Simulation summary

rSCAN predicts that TaNb3O10 [Pm] (remark: doubtful: it includes the strain energy of another functional's geometry) has an enthalpy of mixing ΔH_mix from the Pbam end members Ta2O5 and Nb2O5 of 0.300 meV atom⁻¹.